Computed values

With DFT (r2SCAN), we obtain for a Zn atom (neighbours O at 1.82, 1.90 and 2.18 Å; nearest metal Ga at 2.75 Å; 1.68 Å from the defect) at an O vacancy (charge +1; the missing O was bonded to 1 In, 1 Ga and 1 Zn; nearest metals Zn at 1.7 Å, Ga at 2.1 Å, In at 2.5 Å, Ga at 3.2 Å and Ga at 3.5 Å) in amorphous InGaZnO4 quenched at 270 K/ps (remark: not checked against measurements; a learned potential made the glass; the isotropic part lacks core polarization; this form is never the stable one in HSE06) an isotropic HFCC of ⁶⁷Zn of 111 MHz, a principal value of A(⁶⁷Zn) with the smallest magnitude of 99.0 MHz, an intermediate-magnitude principal value of the ⁶⁷Zn hyperfine tensor of 105 MHz and a ⁶⁷Zn HFC tensor principal value of greatest magnitude of 129 MHz.